First-principles data

In experiments on bulk GeO2 (hexagonal, quartz type, P3121), the band gap is 6.6 eV. According to PBE0@PBE, the (0001) surface of alpha-quartz GeO2 (5.7 Å thick) has a computed VBM–CBM gap of 4.64 eV.

According to DFT (PBEsol), a Zn dopant on a Na site (Zn_Na) in rhombohedral NaNbO3 [R3c, no. 161] (doped with 25% zinc) has a unit cell dimension a of 5.408 Å, a c-axis length of 13.72 Å, an average distance from the impurity site to the 6 nearest atoms of 2.395 Å and a relative variation of the volume per atom of -2.815 %.

At the Stillinger-Weber (force field) level, Cd3SSeTe [Cm, no. 8] shows an isotropic shear modulus μ (Hill approximation) of 28.69 GPa and a Hill-averaged Young's modulus of 72.51 GPa.

At the DFT (PBEsol) level, the (101) surface of Ba3In2O6 [I4/mmm] (8.2 Å film) shows an electron affinity χ of 3.44 eV.